Calculated properties

full-Heusler AlNbFe₂ in Fm3̄m, at 600 K
functional: r²SCAN
frequency below which phonons contribute 50% of κL: 156 cm⁻¹
frequency below which phonons contribute 90% of κL: 279 cm⁻¹